When an O atom (bonded to 1 In, 1 Ga and 1 Zn; 3.84 Å from the defect) at interstitial H (charge -1; as H on metal; nearest metals Zn at 1.7 Å, In at 1.9 Å, Zn at 3.0 Å, Ga at 3.3 Å and Ga at 3.5 Å) in low-density amorphous InGaZnO4 (5.53 g/cm³) is calculated with r2SCAN (remark: not checked against measurements; a learned potential made the glass; usually not the lowest form at this charge; without the cell's charged background, about 0.2 eV higher per unit of positive charge; with the core hole its sign may differ), the initial-state O 1s core-level binding energy shift relative to the O average in the defect-free film is -0.36 eV and the O 1s BE shift (initial state only, same atom, defective minus pristine) is 0.01 eV. We ran ωB97M(2)//PBE0-D3(BJ) on the gas-phase reaction Rh2Cl2(PF3)4 → 2 RhCl(PF3)2 (remark: not checked against measurements) and found that its ΔHd at 298 K (dissociation) is 249.5 kJ/mol. We ran RPBE on a V_{Fe} center in ferrite (iron) (remark: this method missed its lab check) and found that its elastic dipole P, with Pij = P δij (positive for expansion of the host) is -1.7 eV. When substitutional Ca on the Ga site at the (111) intrinsic stacking fault in GaAs (gallium arsenide) (F-43m, #216) (in the q = -1 charge state) is calculated with PBEsol on rescaled r2SCAN geometries (VASP) (remark: not checked against measurements; uncertain by about 0.005 eV from the potential step across the fault), the dopant segregation energy at the site closest to the fault plane, taken from the side of the polar fault with the lower dopant energy, negative values meaning segregation is favored is -0.164 eV. We ran rev-vdW-DF2 on TiBr4* + H* → TiBr3* + HBr* on Al-terminated Al3Ti(110) (remark: this method puts whole depositions too far uphill; the program warned about an electronic state) and found that its reaction energy with each species adsorbed separately is 1.59 eV. We ran RPBE on W migration by the vacancy mechanism in Mo (Im-3m) (path: the lowest for long-range travel, on Mo's site, paired with a vacancy of Mo) (remark: a rival form or path lies close; the same calculation in PBEsol missed its lab check) and found that its lowest principal component of the activation elastic dipole tensor, transition state minus the orientation average of the ground state (positive if the crystal expands) is -3.8 eV, its middle principal value of the elastic dipole difference between the transition state and the orientational average of the ground state, positive for expansion is 2.2 eV and its ΔP_max, largest principal elastic dipole of the transition state after subtracting the orientation-averaged ground-state dipole (positive for dilatation of the crystal) is 2.2 eV. When scandium-doped wurtzite GaN (16.7% of cation sites) ((0001) film, equibiaxial strain -2%, one SQS realization (Ga40Sc8N48), single polarization domain) is calculated with r2SCAN (remark: the same calculation in r2SCAN+rVV10 missed its lab check), the d33,f along the film normal is 2.00 pm/V. When Ir on Si's site in α-quartz SiO2 (P3221) (charge 0, spin 3/2, about C1 symmetry, nucleus: O with 2 Si at 1.61 Å, 3.57 Å from the atom with the most spin) is calculated with HSE06, the ¹⁷O principal hyperfine coupling constant (smallest in magnitude) is -1.27 MHz, the ¹⁷O A-tensor eigenvalue of intermediate magnitude is -1.43 MHz, the largest-magnitude principal value of the ¹⁷O hyperfine tensor is -2.53 MHz and the core-polarisation term of the isotropic ¹⁷O HFCC is 0.17 MHz. When dissociative electron ionisation of isolated SiOF(OH) (products: SiOF, OH⁺, 2 e⁻) is calculated with ωB97M-V//ωB97X-D3(BJ) (remark: not checked against measurements), the 0 K thermochemical limit for the reaction is 18.29 eV. We ran HSE06 + transition-state theory with a kT/h prefactor on a regular Al-O bond near the interface of Al2O3 on As-terminated In0.5Ga0.5As(001) (1.0 Å into the amorphous Al2O3 from interface 1, the upper As-terminated (001) face of In0.5Ga0.5As against Al2O3, total charge 0, reaction: Al-O + H2O → Al-OH + H-O) (remark: one path at one site in one model; the bonds that change differ from those named; not checked against measurements) and found that its base-10 logarithm of the reverse rate constant (s⁻¹) including zero-point energy at 125 °C is -19.6 and its base-10 logarithm of the reverse rate constant (s⁻¹) including zero-point energy at 400 °C is -6.1. When B on Si's site next to Pt on Si's site in diamond cubic Si (Fd-3m) (charge 0, Cs but nearly C3v symmetry, local vibrational mode: the 2nd highest of 2) is calculated with r2SCAN, the fraction of the mode's kinetic energy localized on the defect's B atom is 0.72, the kinetic energy distribution (KED) fraction for one silicon atom 2.09 Å from the defect's boron is 0.11, the kinetic energy distribution (KED) fraction for one silicon atom 2.08 Å from the defect's boron is 0.11 and the angle between ⟨110⟩ and the displacement of the defect B atom is 0 °. We ran DD-PBE0 on HSE06 geometries on a Mg_{Si} center in β-silicon nitride (P6_3/m, #176) (charge -1, spin 1/2, about Cs symmetry, nucleus: Si with 4 N at 1.64 to 1.77 Å, 3.52 Å from the atom with the most spin, mean of 2 alike) and found that its atomic spin population (Voronoi partitioning) is 0.000 electrons. We ran PBE0-D3(BJ)/SMD//B3LYP-D4 on the aqueous cleavage of the Si-N bond of Si(NH2)3-NH2 (a cluster model of silicon nitride) by acid hydrolysis with H3O⁺ (3 further explicit waters, etchant at 1 mol/L, associative path) (remark: this method missed its lab check; the change with temperature is unreliable; ωB97M-V's Si-N barriers are far below those from measured etch rates) and found that its log10(k_Eyring/s⁻¹) per bond at 80 °C with 1 mol/L etchant is 7.1 and its log10(k_Eyring/s⁻¹) per bond at 160 °C with 1 mol/L etchant is 8.4. When migration of the Ar interstitial in HfO2 (hafnium oxide) (Pca2_1, #29) (path: the lowest for long-range travel along one line, charge 0) is calculated with HSE06 (remark: not checked against measurements), the lowest principal component of the activation elastic dipole tensor, transition state minus the orientation average of the ground state (positive if the crystal expands) is -14.9 eV, the middle principal value of the elastic dipole difference between the transition state and the orientational average of the ground state, positive for expansion is 5.9 eV and the ΔP_max, largest principal elastic dipole of the transition state after subtracting the orientation-averaged ground-state dipole (positive for dilatation of the crystal) is 11.5 eV. We ran r2SCAN + Boltzmann transport with a constant relaxation time on TlAu3Rb2 (Pmma, #51) (structure optimized with r2SCAN, axes chosen so that c > b > a) (remark: this method missed its lab check on Hall coefficients for a constant mean free path; the mean Hall coefficient's sign depends on the scattering that is assumed; so anisotropic that a polycrystal's value can lie far from the mean) and found that its low-field Hall coefficient R0 for H ∥ a at T = 295 K is -114 ×10⁻¹⁰ m³/C, its weak-field ordinary Hall coefficient at 295 K with the magnetic field along the b axis is 79.8 ×10⁻¹⁰ m³/C, its low-field ordinary Hall coefficient RH at 295 K for B ∥ c is 52.1 ×10⁻¹⁰ m³/C and its ordinary ⟨RH⟩ (295 K, B → 0, orientation average) is 5.92 ×10⁻¹⁰ m³/C. When migration of the Ni interstitial in Zr (zirconium) (P6_3/mmc, #194) is calculated with PBEsol on r2SCAN geometries (remark: the same calculation in r2SCAN missed its lab check), the maximum saddle-point energy along the path, referenced to the guest atom on a substitutional site is 0.44 eV.